Within r2SCAN+rVV10, monoclinic Sb₂AsS₂(201̄) deposited on tetragonal strontium peroxide (001) is found to have a work of separation (WoS) of 0.40 J/m2, a shortest film–substrate distance of 2.74 Å and an interface dipole (ID) of 0.44 eV.
Ibam SiS2(010) on R-3c CaCO3(10-14) was studied in r2SCAN+rVV10, where its work of separation (WoS) equals 0.29 J/m2, its shortest film–substrate distance equals 2.96 Å and its interface dipole (ID) equals -0.25 eV.
cubic zinc gallate (111) deposited on enargite Cu₃AsS₄(110) was studied in r2SCAN+rVV10, where its work of separation (WoS) equals 1.35 J/m2, its shortest film–substrate distance equals 1.97 Å and its interface dipole (ID) equals -0.80 eV.
anti-PbCl2-type cesium sulfide (100) deposited on cubic magnesium stannide (110) was studied in r2SCAN+rVV10, where its work of separation (WoS) equals 0.18 J/m2, its shortest film–substrate distance equals 3.86 Å and its interface dipole (ID) equals -1.24 eV.